DFT results

- clean Ru(0001) surface, band of the antisymmetric N-C stretch of CH3 bonded to N (mixed with the rock of CH3 bonded to N; the higher in wavenumber of 2 such; 4 modes per cell) at the reacting site after the step Ta(NMe2)5 → Ta(NMe2)4* + NMe2*, 1.0 nm² per periodic cell: rev-vdW-DF2 (remark: not checked against measurements; the product may have lower forms) IR band intensity per simulation cell (electric field along the surface normal) 1.7 km/mol
- amorphous InGaZnO4 with a surface OH density of 6.9 nm⁻², band of the O-H stretch of hydrogen-bonded OH bonded to Ga and In (the lower in wavenumber of 2 such; one mode per cell) at the reacting site before the step O-SiH2(NEt2)* + H2O → O-SiH2(OH)* + HNEt2 (earlier: SiH2(NEt2)2 binds at O-H and loses NEt2 as HNEt2), 1.2 nm² per periodic cell: PBEsol (remark: not checked against measurements; one small patch, and a learned potential made the glass) IR band intensity per simulation cell (electric field along the surface normal) 280 km/mol
- amorphous SiO2 with a surface OH density of 4.1 nm⁻², band of the rock of CH3 bonded to Si (the 2nd highest in wavenumber of 3 such; one mode per cell) at the reacting site after the step O-H* + SiMe3(NEt2) → O-SiMe2(NEt2)* + CH4, 1.5 nm² per periodic cell: r²SCAN+rVV10 (remark: not checked against measurements; one small patch, and a learned potential made the glass; the product may have lower forms) IR band intensity per simulation cell (electric field along the surface normal) 2.0 km/mol
- β-Si3N4(0001) with 6.0 NH2 and 6.0 NH per nm², band of the rock of NH2 bonded to Si (mixed with the Si-N stretch of NH2 bonded to Si; one mode per cell) at the reacting site after the step N-MoCl4* + NH3 → N-MoCl3(NH2)* + HCl (earlier: MoCl5 binds at N-H and loses Cl as HCl; one surface proton had also moved), 1.5 nm² cell: r²SCAN+rVV10 (remark: not checked against measurements; the product may have lower forms) IR band intensity per simulation cell (electric field along the surface normal) 12 km/mol
- amorphous HfO2 with a surface OH density of 6.7 nm⁻², band of the bend of OH bonded to two Hf (the 3rd highest in wavenumber of 3 such; one mode per cell) at the reacting site before the step O-H* + SiMe3(NMe2) → O-SiMe3* + HNMe2, 1.2 nm² per periodic cell: r²SCAN+rVV10 (remark: not checked against measurements; one small patch, and a learned potential made the glass) IR band intensity per simulation cell (electric field along the surface normal) 27 km/mol
- otherwise H-covered Si(110), band of the rock of SiH3 bonded to Si (2 modes per cell) at the reacting site after the step Si2H6(g) → Si2H5* + H* (at two bonded surface atoms (bare Si and bare Ge)), 1.3 nm² cell: r²SCAN+rVV10 (remark: not checked against measurements; the product may have lower forms) IR band intensity per simulation cell (electric field along the surface normal) 9.8 km/mol
- clean Mo(110) surface, band of the Si-C stretch of CH3 bonded to Si (one mode per cell) at the reacting site before the step F* + SiMe3* → SiMe3F (earlier: SiMe3F dissociates at its bond to F), 1.1 nm² per periodic cell: PBEsol (remark: not checked against measurements) IR band intensity per simulation cell (electric field along the surface normal) 2.2 km/mol
- clean Ir(111) surface, band of the rock of CH3 bonded to Ga (mixed with the rock of CH3 bonded to Ir; the highest in wavenumber of 3 such; one mode per cell) at the reacting site after the step GaMe3 → GaMe2* + Me*, 1.0 nm² per periodic cell: rev-vdW-DF2 (remark: not checked against measurements; the product may have lower forms) IR band intensity per simulation cell (electric field along the surface normal) 22 km/mol
- bare α-Al2O3(0001), band of the Al-O stretch of O bonded to three Al and Hf (mixed with the Hf-O stretch of O bonded to Al and Hf; symmetric Hf-O stretch of O bonded to three Al and Hf; one mode per cell) at the reacting site after the step HfCl3* → HfCl2* + Cl* (earlier: HfCl4 dissociates at its bond to Cl), 1.4 nm² cell: PBEsol (remark: not checked against measurements; other bonds also changed, which the equation doesn't show; the product may have lower forms) IR band intensity per simulation cell (electric field along the surface normal) 15 km/mol